DFT results

formula	symmetry	expt.	functional	remark	heat of formation [eV/atom]
triclinic CuHg2GaTeS3	P1	-	HSE06	-	-0.4
trigonal ordered MoS1.25Se0.75	P3m1	-	LDA	doubtful: it includes the strain energy of another functional's geometry	-0.9
SnCdSe2	P-4m2	-	HSE06	-	-0.4
MgZn5Te6	P-31m	-	r²SCAN	-	-0.3
rhombohedral Cs2RbRhF6	R-3	-	r²SCAN	doubtful	-2.6
trigonal ZrAs2O6F2	P-3m1	-	TPSS	doubtful: it includes the strain energy of another functional's geometry	-2.0
rhombohedral ordered Sn0.25Si0.75	R3m	-	PET-OMat-S (machine-learned potential)	-	0.1
rhombohedral LiSc2NbO6	R3	-	SevenNet-0+D3(BJ) (machine-learned potential)	-	-3.1
tetragonal SrRu2As2	I4/mmm	-	AM05	-	-0.6
tetragonal ZrNi2Cu	P4/mmm	-	LDA	doubtful: it includes the strain energy of another functional's geometry	-0.2
rhombohedral Rh2PtNiAl4	R-3m	-	HSE06	-	-1.1
hexagonal Ta2N	P63/mmc	Ta2N (phase not stated): formation enthalpy = -270.9 kJ/mol (298 K)	LDA	-	-0.9
Zn3TiRh4	P4/mmm	-	PET-OMAD-S (machine-learned potential)	-	-0.6
orthorhombic SrZrSi2O7	Cmcm	-	r²SCAN	-	-3.3
Na5Li3S4	Pm	-	r2SCAN+D3(BJ)-ATM	-	-1.4
Rb2AuAgSe2	C2/m	-	HSE06	doubtful: it includes the strain energy of another functional's geometry	-0.8